crystal	space group	functional	volume [Å³/atom]
SrAgZnGa	R3m	BEEF-vdW	25.0